Computed values

bare TiN(100) surface, reaction Ru(chd)(CO)3 → C9H7O3Ru* + H* (by C-H scission, on the surface's metal atoms; Ru(chd)(CO)3 = tricarbonyl(1,3-cyclohexadiene)ruthenium) at a full inhibitor layer of acetylacetone (enol) (bound by Hacac → C5H7O2* + ½ H2; 3.4 per nm²), less one molecule per cell,, slab cell with a surface area of 1.78 nm² / rev-vdW-DF2//r²SCAN+rVV10 (remark: not checked against measurements; from a constrained structure, not a true saddle) / ΔETS (vs. separated reactants): 1.95 eV / ETS(inhibited) − ETS(uninhibited), each at its best site: 1.80 eV
bare W(110), reaction SiH(NMe2)3 → Si(NMe2)3* + H* (SiH(NMe2)3 = tris(dimethylamino)silane) at a full inhibitor layer of aniline (bound by aniline → C6H6N* + ½ H2; 2.0 per nm²), 1.48 nm² cell / r²SCAN+rVV10 (remark: not checked against measurements) / ΔETS (vs. separated reactants): -0.44 eV / ΔE_rxn (separated reactants → adsorbed products): -0.90 eV
methylated amorphous SiO2 (a model of SiOCH), with 2.8 Si-CH3 and 1.4 OH per nm², reaction O-[C3H9Si]* + Ru(EtCp)2 → O-Ru(EtCp)* + [C3H9Si]EtCp (Ru(EtCp)2 = bis(ethylcyclopentadienyl)ruthenium) at a full inhibitor layer of (dimethylamino)trimethylsilane (bound by SiMe3(NMe2) + H* → SiC3H9* + C2H7N; 0.7 per nm²), 1.45 nm² cell / rev-vdW-DF2//r²SCAN+rVV10 (remark: not checked against measurements; a higher saddle may lie on the way; from a constrained structure, not a true saddle; one patch of a glass that a learned potential made; the slab may have a lower form) / ΔETS (vs. separated reactants): 3.10 eV / surface reaction barrier starting from the adsorbed state: 3.77 eV
bare Mo(110), reaction Mo(PhEt)2 → C16H19Mo* + H* (by C-H scission; Mo(PhEt)2 = bis(ethylbenzene)molybdenum) at a full inhibitor layer of trimethoxy(propyl)silane (bound by Si(nPr)(OMe)3 → SiC5H13O2* + CH2O* + ½ H2; 2.0 per nm²), less one molecule per cell,, 1.54 nm² cell / r²SCAN+rVV10 (remark: not checked against measurements; from a constrained structure, not a true saddle) / ΔETS (vs. separated reactants): -1.41 eV / ETS(inhibited) − ETS(uninhibited), each at its best site: 2.12 eV
β-Si3N4(0001) surface with OH and NH densities of 6.0 and 6.0 nm⁻², respectively, reaction O-H* + Hf(NMe2)4 → O-Hf(NMe2)3* + HNMe2 (Hf(NMe2)4 = tetrakis(dimethylamido)hafnium) at a full inhibitor layer of bis(dimethylamino)dimethylsilane (bound by SiMe2(NMe2)2 + H* → SiC4H12N* + C2H7N; 2.0 per nm²), slab cell with a surface area of 1.50 nm² / ωB97M-V//r²SCAN+rVV10 (remark: not checked against measurements; a higher saddle may lie on the way; from a constrained structure, not a true saddle; the slab has a lower form) / ΔETS (vs. separated reactants): 1.61 eV / surface reaction barrier starting from the adsorbed state: 2.26 eV / ETS(inhibited) − ETS(uninhibited), each at its best site: 2.47 eV
OH-terminated amorphous HfO2 (6.7 OH nm⁻²), reaction [CH3S]* + HfCp(NMe2)3 → NMe2* + [CH3S]Hf(C5H5)(NMe2)2 (HfCp(NMe2)3 = (cyclopentadienyl)tris(dimethylamido)hafnium) at a full inhibitor layer of methanethiol (bound by MeSH + OH* → CH3S* + H2O; 3.3 per nm²), less one molecule per cell,, slab cell with a surface area of 1.19 nm² / HSE06-D3(BJ)//r²SCAN+rVV10 (remark: not checked against measurements; one patch of a glass that a learned potential made) / ΔETS (vs. separated reactants): -0.24 eV / surface reaction barrier starting from the adsorbed state: 1.26 eV / ΔE_rxn (separated reactants → adsorbed products): -1.09 eV / reaction energy to the fully separated products, referenced to the separated reactants: 0.20 eV
bare Cu(111), reaction [C8H17S]* + Hf(NMe2)4 → NMe2* + [C8H17S]Hf(NMe2)3 (Hf(NMe2)4 = tetrakis(dimethylamido)hafnium) at a full inhibitor layer of 1-octanethiol (bound by OctSH → C8H17S* + ½ H2; 6.1 per nm²), 1.48 nm² cell / optB88-vdW//r²SCAN+rVV10 (remark: not checked against measurements; a surface atom is drawn up, over an unknown barrier; an inhibitor lifts off the surface, over an unknown barrier; from a constrained structure, not a true saddle) / ΔETS (vs. separated reactants): 3.09 eV / surface reaction barrier starting from the adsorbed state: 3.81 eV
OH-terminated amorphous Al2O3 (7.2 OH nm⁻²), reaction O-H* + SiH3(nBu) → O-SiH2(nBu)* + H2 (SiH3(nBu) = butylsilane), slab cell with a surface area of 1.11 nm² / rev-vdW-DF2//r²SCAN+rVV10 (remark: r2SCAN+rVV10 missed its lab check on barriers; a higher saddle may lie on the way; one patch of a glass that a learned potential made; the slab has a lower form) / ΔETS (vs. separated reactants): 0.22 eV
bare Ru(0001) slab, reaction Hf(MeCp)2Me(OMe) → C14H19HfO* + H* (by C-H scission; Hf(MeCp)2Me(OMe) = methoxo(methyl)bis(methylcyclopentadienyl)hafnium) at a full inhibitor layer of trimethoxy(propyl)silane (bound by Si(nPr)(OMe)3 → SiC6H15O3* + ½ H2; 1.9 per nm²), slab cell with a surface area of 1.57 nm² / optB88-vdW//r²SCAN+rVV10 (remark: not checked against measurements) / ΔETS (vs. separated reactants): 1.35 eV / surface reaction barrier starting from the adsorbed state: 2.35 eV / ETS(inhibited) − ETS(uninhibited), each at its best site: 2.92 eV